DFT results

DFT (PBEsol) predicts that Ru3NiAl4 [Pmmm] has a volume of 12.8 Å³ per atom.